compound, space group, method, PBEsol-calculated K_Reuss at 300 K [GPa]
orthorhombic lanthanum monogermanide, Pnma, "PBEsol, Reuss's bound at 300 K", 67.3